compound  case  method  remark  result
reaction Ru(acac)2(CO)2* → Ru(acac)(CO)2* + acac* on Ru(0001)  acac: acetylacetonate  optB88-vdW//rev-vdW-DF2  the same calculation in rev-vdW-DF2 missed its lab check; DFT didn't follow the whole path  forward barrier Ea,fwd, referenced to the adsorbed reactant 0.62 eV; ETS relative to the gas-phase reactant -2.14 eV
SiH* → H* + Si* on Si-precovered Mo(110) (14.3 Si atoms/nm²)  1.12 nm² cell  r²SCAN+rVV10//rev-vdW-DF2  the same calculation in rev-vdW-DF2 missed its lab check on clean surfaces' barriers; the surface itself rearranges  forward barrier Ea,fwd, referenced to the adsorbed reactant 0.38 eV; change in transition-state energy from the clean surface, with both energies relative to the gas 1.20 eV
CNH2* → NH2* + C* on Al-terminated θ-CuAl2(001)  -  RPBE//rev-vdW-DF2  -  forward barrier Ea,fwd, referenced to the adsorbed reactant 0.83 eV
reaction Ni(CH2CHCH2)(Cp)* → Ni(Cp)* + CH2CHCH2* on Ni/Si-terminated NiSi(111) precovered with 2.6 Si per nm²  1.16 nm² cell  optB88-vdW//rev-vdW-DF2  the same calculation in rev-vdW-DF2 missed its lab check on clean surfaces' barriers  forward barrier Ea,fwd, referenced to the adsorbed reactant 0.31 eV; ETS relative to the gas-phase reactant -1.49 eV
scission of CH3NC* into CH2NC* and H* on Si-terminated MnP-type RhSi(011) (cell axes ordered b < a < c)  -  RPBE//rev-vdW-DF2  -  forward barrier Ea,fwd, referenced to the adsorbed reactant 1.25 eV
C2H2* → 2 CH* on Rh(111)  -  RPBE//rev-vdW-DF2  -  forward barrier Ea,fwd, referenced to the adsorbed reactant 0.72 eV; ETS relative to the gas-phase reactant -1.37 eV
the reaction Ir(Me-amd)(CO)* → Ir(Me-amd)* + CO* on Ir(111)  Me-amd: N,N'-dimethylacetamidinate  RPBE//rev-vdW-DF2  the top lies below the separated reactants or products  forward barrier Ea,fwd, referenced to the adsorbed reactant -0.01 eV
elementary step MoCl5* → MoCl4* + Cl* on the Si termination of tetragonal MoSi2(112) at 7.3 nm⁻² H precoverage  1.24 nm² cell  r²SCAN+rVV10//rev-vdW-DF2  the same calculation in rev-vdW-DF2 missed its lab check on clean surfaces' barriers; the layer rearranges into a higher form than its reference, and a lower one may exist; it may split as it lands; the surface itself rearranges  forward barrier Ea,fwd, referenced to the adsorbed reactant 0.79 eV
the reaction CHOH* → COH* + H* on Cu(111)  -  r²SCAN+rVV10//rev-vdW-DF2  the same calculation in rev-vdW-DF2 missed its lab check  forward barrier Ea,fwd, referenced to the adsorbed reactant 0.68 eV
surface reaction CH3CHCH_ads → CH3CCH_ads + H_ads on IrAl(110), Al/Ir termination  -  optB88-vdW//rev-vdW-DF2  the same calculation in rev-vdW-DF2 missed its lab check  forward barrier Ea,fwd, referenced to the adsorbed reactant 0.52 eV
C2H6* → 2 CH3* on Ni(111)  -  RPBE//rev-vdW-DF2  the reactant is unbound in this method, so this means little  forward barrier Ea,fwd, referenced to the adsorbed reactant 2.59 eV
surface reaction Ti(NH2)F3_ads → Ti(NH2)F2_ads + F_ads on TiN(100), N/Ti termination  -  RPBE//rev-vdW-DF2  -  forward barrier Ea,fwd, referenced to the adsorbed reactant 1.78 eV